Task: estimate the HISS result for LaCd2SnGe [I4mm, #107].
Answer: calculated band gap 0.00 eV

Task: estimate the DFT (LDA) result for Ti4NbCo5 [P4/mmm, #123].
Answer: calculated band gap 0.00 eV